## GaSe 4-layer slab, AbbA/BccB/CaaC/AccA stacking, stacking notation starts at the bottom, capitals mark anions
rev-vdW-DF2 with spin-orbit coupling results
remark: not checked against measurements
fraction of the CBM state localized on layer 1 from the bottom: 23 %
fraction of the CBM state localized on layer 2 from the bottom: 30 %
fraction of the CBM state localized on layer 3 from the bottom: 28 %
fraction of the CBM state localized on layer 4 from the bottom: 19 %